Simulation summary

We ran r2SCAN and r2SCAN+rVV10 on indium(III) bromide (InBr<sub>3</sub>) (#12) and found that its total (electronic + ionic) dielectric constant is 7. We ran r²SCAN on BaPr<sub>2</sub>PdO<sub>5</sub> (#127) and found that its total (electronic + ionic) dielectric constant is 24. We ran r²SCAN on magnesium metaphosphate (MgP<sub>2</sub>O<sub>6</sub>) (#15) and found that its total (electronic + ionic) dielectric constant is 5. When LaPtCrO<sub>6</sub> (#163) is calculated with r2SCAN and HSE06, the total (electronic + ionic) dielectric constant is 28. When Cu<sub>3</sub>Mg<sub>2</sub>SbO<sub>6</sub> (#167) is calculated with r²SCAN, the total (electronic + ionic) dielectric constant is 8. We ran r²SCAN on Sn<sub>5</sub>O(PO<sub>4</sub>)<sub>6</sub> (#148) and found that its total (electronic + ionic) dielectric constant is 8. We ran r2SCAN and HSE06 on GdZnAsO (#129) and found that its total (electronic + ionic) dielectric constant is 25. When Hf<sub>7</sub>ZrO<sub>16</sub> (#1) is calculated with r²SCAN, the total (electronic + ionic) dielectric constant is 22. We ran r²SCAN on ZnRh<sub>2</sub>Se<sub>4</sub> (#227) and found that its total (electronic + ionic) dielectric constant is 15. When Ag<sub>2</sub>VO(P<sub>2</sub>O<sub>7</sub>) (#14) is calculated with r2SCAN+U and HSE06, the total (electronic + ionic) dielectric constant is 9. We ran r2SCAN and r2SCAN+rVV10 on Ba<sub>2</sub>CaAl<sub>2</sub>As<sub>4</sub> (#12) and found that its total (electronic + ionic) dielectric constant is 17. We ran r²SCAN on Na2TiF6 (P321) and found that its total (electronic + ionic) dielectric constant is 6. When hafnium oxide (HfO<sub>2</sub>) (#61) is calculated with r²SCAN, the total (electronic + ionic) dielectric constant is 18. Experiment gives HfO2 (phase not stated) a static permittivity of 24. When Hg<sub>2</sub>TeBr<sub>3</sub> (#14) is calculated with r2SCAN and r2SCAN+rVV10, the total (electronic + ionic) dielectric constant is 17. When MgGa<sub>2</sub>SiAs<sub>4</sub> (#121) is calculated with r²SCAN, the total (electronic + ionic) dielectric constant is 12. We ran r2SCAN and r2SCAN+rVV10 on Hg2CdS3 (Cmc21) and found that its total (electronic + ionic) dielectric constant is 15. We ran r2SCAN+U and HSE06 on CrP2O6 (C2/c) and found that its total (electronic + ionic) dielectric constant is 6. We ran r2SCAN+rVV10 and HSE06 on KMnSb (#129) and found that its total (electronic + ionic) dielectric constant is 10. When Ba<sub>2</sub>NbVO<sub>6</sub> (#139) is calculated with r2SCAN+U and HSE06, the total (electronic + ionic) dielectric constant is 34. When KTlBr<sub>4</sub> (#52) is calculated with r2SCAN and r2SCAN+rVV10, the total (electronic + ionic) dielectric constant is 7. We ran r2SCAN+U and HSE06 on Sr3CoN3 (P63/m) and found that its total (electronic + ionic) dielectric constant is 14. We ran r2SCAN and r2SCAN+rVV10 on Ba2MgP2 (Ibam) and found that its total (electronic + ionic) dielectric constant is 20. We ran r²SCAN on Cu4HfSe4 (I-42m) and found that its total (electronic + ionic) dielectric constant is 9. We ran r²SCAN on KP<sub>4</sub>N<sub>7</sub> (#62) and found that its total (electronic + ionic) dielectric constant is 9. When CaMg<sub>2</sub>BiP (#156) is calculated with r2SCAN and r2SCAN+rVV10, the total (electronic + ionic) dielectric constant is 16. We ran r2SCAN and r2SCAN+rVV10 on SrAg2Se2 (P-3m1) and found that its total (electronic + ionic) dielectric constant is 13. We ran r²SCAN on Zn2PdO4 (Imma) and found that its total (electronic + ionic) dielectric constant is 12. We ran r2SCAN+U and HSE06 on Ag<sub>2</sub>ZnNiF<sub>6</sub> (#2) and found that its total (electronic + ionic) dielectric constant is 9. When Al<sub>2</sub>AsP (#115) is calculated with r²SCAN, the total (electronic + ionic) dielectric constant is 10. When Zn<sub>3</sub>BeSe<sub>4</sub> (#121) is calculated with r²SCAN, the total (electronic + ionic) dielectric constant is 9. We ran r²SCAN on thulium(III) sulfide (Tm<sub>2</sub>S<sub>3</sub>) (#206) and found that its total (electronic + ionic) dielectric constant is 12. We ran r²SCAN on Ca2SiO3Cl2 (I4/m) and found that its total (electronic + ionic) dielectric constant is 10.